Simulation summary

| compound | symmetry | functional | result |
|---|---|---|---|
| RbCr4O8 | I4/m | HSE06 | theoretical lowest direct bandgap 0.12 eV |
| Gd3RhAl3Ge2 | P-62m | r2SCAN | principal EFG component Vzz at the Gd site 4.30 ×10²¹ V/m²; ηQ(Gd) 0.09; magnitude of e²qQ/h at the Gd site 132 MHz; max. NQR freq. (Gd) 66.0 MHz; principal EFG component Vzz at the Rh site 2.20 ×10²¹ V/m²; ηQ(Rh) 0.00 |
| Ba3SrAm2Ir2O12 | P-4 | r2SCAN | ρ × λ (worst axis) 75.4 ×10⁻¹⁶ Ω m²; spin polarization of the current 100 % |
| BaGaAlH2 | P3m1 | r2SCAN | shortest Ga–H bond length 1.67 Å; shortest Al–H bond length 1.69 Å; shortest Ba–H bond length 2.71 Å |